First-principles data

At the HSE06 (relaxed in HSE06) level, Cl occupying the oxygen site in underdense a-InGaZnO4 (ρ = 5.24 g cm⁻³) (O site originally coordinated by Ga (1.82 Å) and two In (2.15, 2.19 Å), E_F at the CBM, referenced to ½Cl2 and ½O2) (remark: a learned potential made the glass; not checked against measurements; one site in one model) shows a ΔE_f (charge +1) of 1.45 eV.
At the DFT-PBEsol level, the band of the torsion of OH bonded to Hf (one mode per cell) at the reacting site after the step Hf-O-H* + SiH3(NiPr2) → Hf-O-SiH3* + HNiPr2 (earlier: HfCl4 binds at O-H and loses Cl as HCl, then H2O replaces the grafted group's Cl with OH, releasing HCl (three times)) on α-cristobalite SiO2(101) with 4.9 single silanols per nm² (1.6 nm² cell) (remark: not checked against measurements; the product may have lower forms; less sure, as it couples to atoms that were held; rough, from few k-points) shows an I_IR per cell (in-plane, x + y) of 11 km/mol.